DFT results

1. Ag5InSn (space group P4/mmm): r2SCAN N(E) within ~0.4 eV of E_F 0.361 states/eV per atom